Simulation summary

crystal; space group; case; functional; remark; quadrupolar coupling constant CQ of ⁵⁹Co [MHz]
diamond cubic Si; Fd-3m; Co on Si's site, charge -2, spin 3/2, about Td symmetry, nucleus: Co with 4 Si at 2.31 Å, part of the defect and with the most spin; r²SCAN on HSE06 geometries; "not checked against measurements; sensitive to the k-mesh"; 0.00
monoclinic HfO2; -; substitutional cobalt impurity at the hafnium site, charge +2, spin 3/2, about C1 symmetry, nucleus: Co with 6 O at 1.84 to 1.97 Å, part of the defect and with the most spin; r²SCAN on HSE06 geometries; "not checked against measurements; a lower, rearranged state exists; the ground state is unsure"; -126
wurtzite ZnO; P63mc; Co on Zn's site, charge 0, spin 3/2, about C3v symmetry, nucleus: Co with 4 O at 1.97 to 1.99 Å, part of the defect and with the most spin; PBEsol on HSE06 geometries; "not checked against measurements; not a gapped ground state in this method"; -5.09
4H-SiC; -; substitutional cobalt impurity at the silicon site, 4H polytype, charge -1, spin 2, on the hexagonal site of Si, about Cs symmetry, nucleus: Co with 4 C at 1.98 to 2.00 Å, part of the defect and with the most spin; PBEsol on HSE06 geometries; "not checked against measurements; the ground state is unsure; not a gapped ground state in this method; rough, as it's sensitive to the k-mesh"; 45.4